| compound | space group | case | functional | remark | direct multiphonon capture cross-section at 300 K (hole capture at charge 0) [cm²] |
|---|---|---|---|---|---|
| monoclinic HfO₂ | P2₁/c, no. 14 | Mg replacing Hf (Mg_Hf), total spin moment of 1 μB in the +1 charge state and 0 μB in the 0 charge state | DD-r2SCAN + one-dimensional multiphonon theory with HSE06 coupling | the same atoms are lower as another defect; the host also self-traps holes; from an extrapolated curve; near or past the s-wave limit, so it only shows fast capture; such values missed their lab check badly, and real capture can be far faster | 1.9e-13 |